Computed values

With mBJ, we obtain for SrCaPb (Pnma) a calculated Eg (direct) of 0.667 eV.